Simulation summary

optB88-vdW predicts that As substituting for Sb in AgSbO3 (C2/m) (1 in 6) (remark: doubtful: it includes the strain energy of another functional's geometry) has a substitution energy of 1.0 eV. SOGGA gives phosphorus at the tellurium position (next to 3 Cd and 1 Zn) in CdZn4Se2Te3 (Cm, No. 8) (sublattice concentration 1/9) (remark: doubtful: it includes the strain energy of another functional's geometry) a substitution energy of 0.9 eV. MS-PBEl predicts that zinc at the magnesium position in BaMgF4 (Cmc2_1, No. 36) (sublattice concentration 1/4) (remark: doubtful: it includes the strain energy of another functional's geometry) has a substitution energy of 3.8 eV. r2SCAN+rVV10 gives rhodium at the tin position in orthorhombic SnS (Pnma, No. 62) (sublattice concentration 1/16) a substitution energy of 1.3 eV. DFT-LDA gives copper at the zinc position in Rh2ZnSn4 (R-3m, No. 166) (sublattice concentration 1/4) (remark: doubtful: it includes the strain energy of another functional's geometry) a substitution energy of 0.2 eV. r2SCAN+SOC gives Zn substituting for Al in ZrIn2Al (I4/mmm) (1 in 9) (remark: doubtful: it includes the strain energy of another functional's geometry) a substitution energy of 0.4 eV. r2SCAN meta-GGA gives Fe substituting for Cr in Cr6AlP (Pm-3) (1 in 24) a substitution energy of 0.7 eV. DFT-LDA predicts that silicon at the aluminum position in RhCuAl2 (Fm-3m, No. 225) (sublattice concentration 1/16) (remark: doubtful: it includes the strain energy of another functional's geometry) has a substitution energy of 0.6 eV. HSE06 hybrid DFT predicts that germanium at the silicon position in Bi2Si2O7 (C2/m, No. 12) (sublattice concentration 1/6) has a substitution energy of 3.6 eV. DFT (PBEsol) predicts that silver at the copper position in AuCu (P-3m1, No. 164) (sublattice concentration 1/18) has a substitution energy of -0.1 eV. r2SCAN meta-GGA predicts that arsenic at the germanium position in Sc5Ge2Te2 (Cmce, No. 64) (sublattice concentration 1/8) has a substitution energy of -0.7 eV. r2SCAN meta-GGA gives Sr substituting for K in K2NaZnF6 (I4/m) (1 in 6) a substitution energy of -6.2 eV. DFT (PBEsol) predicts that cadmium at the gallium position in Y4PdAg2Ga (R-3m, No. 166) (sublattice concentration 1/4) has a substitution energy of 0.6 eV. HSE06 hybrid DFT predicts that F substituting for N in Ti4N (Cmmm) (1 in 6) (remark: doubtful: it includes the strain energy of another functional's geometry) has a substitution energy of 0.5 eV. PET-OMat-S (machine-learned potential) gives rubidium at the barium position (12-fold site) in Ba8Sr6Ir (R-3, No. 148) (sublattice concentration 1/16) a substitution energy of 0.3 eV. r2SCAN meta-GGA gives tin at the boron position in MnB2GeO6 (R-3, No. 148) (sublattice concentration 1/8) a substitution energy of 6.9 eV. PET-OMAD-S (machine-learned potential) predicts that hafnium at the scandium position in ScAlGe (P4/nmm, No. 129) (sublattice concentration 1/8) has a substitution energy of 0.2 eV. HSE06 hybrid DFT predicts that mercury at the gallium position in Ag2GaBSe4 (I-4, No. 82) (sublattice concentration 1/4) (remark: doubtful: it includes the strain energy of another functional's geometry) has a substitution energy of 2.2 eV. PET-OMat-S (machine-learned potential) predicts that Pb substituting for Ge in Sc3NiGa3Ge2 (P31m) (1 in 6) has a substitution energy of 1.5 eV. DFT (PBEsol) gives zinc at the gallium position in V2RhGa (I4/mmm, No. 139) (sublattice concentration 1/8) a substitution energy of 0.8 eV. r2SCAN meta-GGA gives nickel at the iron position (14-fold site) in ZrFe3Ge2 (P6_3/mmc, No. 194) (sublattice concentration 1/18) a substitution energy of 0.5 eV. vdW-DF2 gives Ga substituting for Au (next to 8 Au and 6 Mg) in Mg2Au4Sn (C2/m) (1 in 24) (remark: doubtful: it includes the strain energy of another functional's geometry) a substitution energy of -0.2 eV. PET-OMat-S+D3(BJ) (machine-learned potential) predicts that In substituting for Sn in ZnSnAsSb (I212121) (1 in 8) has a substitution energy of 0.1 eV. r2SCAN meta-GGA predicts that iron at the manganese position in Cd2MnHgTe4 (Pmm2, No. 25) (sublattice concentration 1/4) has a substitution energy of 1.4 eV. SevenNet-l3i5 (machine-learned potential) predicts that antimony at the tin position (site 4 of 5) in Sn7Ge2Si7 (P2, No. 3) (sublattice concentration 1/14) has a substitution energy of 0.3 eV. vdW-DF-C09 predicts that lanthanum at the calcium position in BaSrCa2Pt (P2/m, No. 10) (sublattice concentration 1/12) (remark: doubtful: it includes the strain energy of another functional's geometry) has a substitution energy of 0.0 eV. BLYP predicts that Ta substituting for Hf in vacancy-ordered double perovskite Rb2HfCl6 (Fm-3m) (1 in 4) (remark: doubtful: it includes the strain energy of another functional's geometry) has a substitution energy of 3.3 eV. DFT (PBEsol) gives Zr substituting for Ti (site 1 of 2) in HfTi2Cr2N5 (R3m) (1 in 8) a substitution energy of 0.3 eV. vdW-DF-C09 gives Ga substituting for Sn in CdSnS2 (P4/mmm) (1 in 8) a substitution energy of 0.1 eV. r2SCAN+SOC gives tungsten at the molybdenum position (next to 2 Mo and 6 Ta) in Ta5Mo3 (Pmm2, No. 25) (sublattice concentration 1/12) (remark: doubtful: it includes the strain energy of another functional's geometry) a substitution energy of 0.2 eV. r2SCAN+rVV10 predicts that sodium at the strontium position (site 3 of 3) in delta-SrSiO3 (sublattice concentration 1/6) has a substitution energy of 5.5 eV. DFT (PBEsol) gives rhenium at the tungsten position in WGe2 (I4/mmm, No. 139) (sublattice concentration 1/9) a substitution energy of 0.2 eV.